r2SCAN meta-GGA gives AgSbTeO6 (space group P-31c) (at 600 K) an ω at 50% κ<sub>ph</sub> accumulation of 135 cm⁻¹ and an ω at 90% κ<sub>ph</sub> accumulation of 310 cm⁻¹. r²SCAN + spin-orbit coupling predicts that hole carriers in LaY<sub>3</sub>S<sub>6</sub> (space group #11) has a peak thermoelectric power factor per relaxation time at 300 K of 4.2 ×10¹⁰ W/(m K² s), a peak thermoelectric power factor per relaxation time at 600 K of 8.5 ×10¹⁰ W/(m K² s) and a peak thermoelectric power factor per relaxation time at 900 K of 11 ×10¹⁰ W/(m K² s).